Simulation summary

Cs2CaClI3 [Immm], (010) surface, 6.0 Å film
functional: SG4
CBM depth below vacuum: 1.5 eV

KLuO2(11-20) surface [P63/mmc], 8.4 Å thick film
functional: HISS+SOC
CBM depth below vacuum: 0.8 eV

ordered In0.5Al0.5As0.5Sb0.5(11-20) surface [R3m], 6.5 Å thick film
functional: LDA
CBM depth below vacuum: 4.8 eV

BaCuSeF [P4/nmm], (100) surface, 6.2 Å film
functional: HISS+SOC
CBM depth below vacuum: 1.8 eV